DFT results

interstitial B beneath the Ni-terminated (100) surface of δ-Ni2Si, axes b < a < c, 1.9 B atoms/nm², most stable site up to 2.15 Å deep
functional: RPBE on rescaled rev-vdW-DF2 geometries
remark: the same calculation in rev-vdW-DF2 missed its lab check on pure metals; the clean slab may be magnetic
incorporation energy of B with μ_B = E(BH3) − 3/2 E(H2) (gas-phase molecules, negative when exothermic): -0.70 eV

subsurface interstitial B under the Ru(10-10) surface, 1.4 B atoms/nm², most stable site up to 2.15 Å deep
functional: r2SCAN+rVV10 on rescaled rev-vdW-DF2 geometries
remark: the same calculation in rev-vdW-DF2 missed its lab check on pure metals; a host atom moved far off its site
incorporation energy of B with μ_B = E(BH3) − 3/2 E(H2) (gas-phase molecules, negative when exothermic): -0.62 eV
energy referenced to boron adsorbed on the surface: 0.79 eV

boron interstitial in the subsurface region of W(100), 1.2 B atoms/nm², most stable site 2.15 to 4.3 Å deep
functional: rev-vdW-DF2
remark: this method missed its lab check on pure metals
incorporation energy of B with μ_B = E(BH3) − 3/2 E(H2) (gas-phase molecules, negative when exothermic): 0.74 eV
energy referenced to boron adsorbed on the surface: 3.22 eV

interstitial fluorine just below the scandium-terminated (010) surface of ScSi, axes c < a < b, 1.7 F atoms/nm², most stable site 2.15 to 4.3 Å deep
functional: rev-vdW-DF2
remark: this method missed its lab check on pure metals
fluorine incorporation energy for μ_F = E(HF) − ½ E(H2) (gas-phase references, negative if exothermic): -0.67 eV
energy referenced to fluorine adsorbed on the surface: 1.64 eV

subsurface interstitial Si under the stepped Rh(211) surface, 1.4 Si atoms/nm², most stable site 2.15 to 4.3 Å deep
functional: RPBE on rescaled rev-vdW-DF2 geometries
remark: the same calculation in rev-vdW-DF2 missed its lab check on pure metals; metastable, as a structure with a displaced host atom lies over 1 eV lower
absorption energy (Si taken from solid Si, negative if exothermic): 1.36 eV
energy referenced to silicon adsorbed on the surface: 3.42 eV

hydrogen interstitial in the subsurface region of Cu(110), 1.8 H atoms/nm², most stable site 2.15 to 4.3 Å deep
functional: RPBE on rescaled rev-vdW-DF2 geometries
ΔE_abs for ½ H2(g) → H(abs) (exothermic negative): 0.61 eV

interstitial phosphorus just below the silicon-terminated (110) surface of Mo3Si, 1.5 P atoms/nm², most stable site up to 2.15 Å deep
functional: rev-vdW-DF2
remark: this method missed its lab check on pure metals; a host atom moved far off its site; metastable, as a structure with a displaced host atom lies lower
incorporation energy of P with μ_P = E(PH3) − 3/2 E(H2) (gas-phase molecules, negative when exothermic): 1.54 eV
energy referenced to phosphorus adsorbed on the surface: 2.89 eV

interstitial sulfur just below the silicon-terminated (10-12) surface of TaSi2, 1.0 S atoms/nm², most stable site 2.15 to 4.3 Å deep
functional: rev-vdW-DF2
remark: this method missed its lab check on pure metals; a host atom moved far off its site; metastable, as a structure with a displaced host atom lies over 1 eV lower
S absorption energy relative to H2S(g) − H2(g) (negative if exothermic): 4.16 eV
energy referenced to sulfur adsorbed on the surface: 6.42 eV

subsurface interstitial H under the Pd(111) surface, 1.7 H atoms/nm², most stable site 2.15 to 4.3 Å deep
functional: rev-vdW-DF2
ΔE_abs for ½ H2(g) → H(abs) (exothermic negative): -0.03 eV

interstitial P in the subsurface of Si/Ti-terminated Ti5Si3(0001), 2.1 P atoms/nm², most stable site 2.15 to 4.3 Å deep
functional: r2SCAN+rVV10 on rescaled rev-vdW-DF2 geometries
remark: the same calculation in rev-vdW-DF2 missed its lab check on pure metals; the slab may have a lower magnetic state
incorporation energy of P with μ_P = E(PH3) − 3/2 E(H2) (gas-phase molecules, negative when exothermic): -2.50 eV
energy referenced to phosphorus adsorbed on the surface: -0.46 eV

interstitial chlorine just below the silicon-terminated (011) surface of PtSi, axes b < a < c, 1.3 Cl atoms/nm², most stable site 2.37 to 4.73 Å deep
functional: rev-vdW-DF2
remark: this method missed its lab check on pure metals; metastable, as a structure with a displaced host atom lies lower
chlorine incorporation energy for μ_Cl = E(HCl) − ½ E(H2) (gas-phase references, negative if exothermic): 5.02 eV
energy referenced to chlorine adsorbed on the surface: 6.57 eV

F_i beneath the ferromagnetic Co(0001) surface, 2.1 F atoms/nm², most stable site 2.15 to 4.3 Å deep
functional: r2SCAN+rVV10 on rescaled rev-vdW-DF2 geometries
remark: the same calculation in rev-vdW-DF2 missed its lab check on pure metals
fluorine incorporation energy for μ_F = E(HF) − ½ E(H2) (gas-phase references, negative if exothermic): 3.45 eV
energy referenced to fluorine adsorbed on the surface: 4.37 eV